When rhombohedral Bi2SeTe2 (space group R3m, no. 160) is calculated with r²SCAN+D3(BJ), the atomic volume is 32.7 Å3/atom.